At the r2SCAN meta-GGA level, CaLaIn4 (space group P63/mmc) shows a formation energy of -0.60 eV per atom.
At the r2SCAN meta-GGA level, hexagonal CsPaF6 (space group P6_3/mmc) shows a density of 2.98 g/cm³, an energy relative to competing phases of 33 meV/atom and a cohesive energy of the solid of 5.38 eV per atom.
At the r2SCAN meta-GGA level, monoclinic Li2MgTa2O7 (space group Cm) shows a density of 6.43 g/cm³, an energy relative to competing phases of 49 meV/atom and a cohesive energy of the solid of 6.29 eV per atom.
At the r2SCAN+rVV10 level, monoclinic B2SeS2 (space group Cm) shows a density of 2.85 g/cm³ and a cohesive energy of the solid of 4.57 eV per atom.
At the r2SCAN+rVV10 level, monoclinic KBiCdO4 (space group P2_1/m) shows a net magnetic moment μ of 0.00 μB/atom.
At the r2SCAN+rVV10 level, Rb2TlNbSe4 (space group I-42m) shows a net magnetic moment μ of 0.00 μB/atom.
At the r2SCAN meta-GGA level, orthorhombic NbNiAs2 (space group Pnma) shows a net magnetic moment μ of 0.00 μB/atom.
At the r2SCAN+rVV10 level, cubic BeAlB (space group F-43m) shows a formation energy of -0.09 eV per atom.